CdHgSe<sub>3</sub>Zn in Cc, monoclinic, uniaxial [010] strain of -1% by r²SCAN => lowest zone-center optical phonon frequency (negative if imaginary) 26.09 cm^-1
AgPtY<sub>2</sub> in Fm-3m, cubic by r²SCAN (remark: doubtful: two programs disagree under PBEsol) => ρ(300 K) 19.6 micro-ohm cm